DFT results

compound  symmetry  theory  onset of direct absorption at 1 per μm [eV]  computed onset above band gap [eV]  onset of direct absorption at 10 per μm [eV]  direct absorption at 589 nm [per μm]  efficiency of an ideal solar cell 0.5 μm thick by direct absorption [%]
C$_{10}$H$_{10}$MnN$_{8}$O$_{6}$  P$\bar{1}$  r2SCAN+rVV10 shifted to the HSE06 gap  5.47  1.21  5.61  0.00  0.0
MnFeP$_{4}$O$_{12}$  C2/c  r2SCAN+U shifted to the HSE06 gap  5.62  1.19  7.49  0.00  0.0
C$_{8}$H$_{16}$Br$_{2}$S$_{2}$Se  C2/c  r2SCAN+rVV10 shifted to the HSE06 gap  3.29  0.18  3.51  0.00  2.3
Rb$_{2}$Y$_{2}$PtO$_{6}$  C2/m  r2SCAN shifted to the HSE06 gap  4.10  0.06  4.22  0.00  0.0
KPbBrF2  Cmcm  r2SCAN shifted to the HSE06 gap  5.35  0.16  5.46  0.00  0.0
CsKSiSeS2  C2/m  r2SCAN+rVV10 shifted to the HSE06 gap  4.00  0.49  4.59  0.00  0.1
MnH10As4O16  P-1  r2SCAN+U+rVV10 shifted to the HSE06 gap  4.98  1.14  6.84  0.00  0.0
Co$_{5}$(TeO$_{3}$)$_{4}$Cl$_{2}$  C2/c  r2SCAN+U+rVV10 shifted to the HSE06 gap  4.12  0.04  4.61  0.00  0.0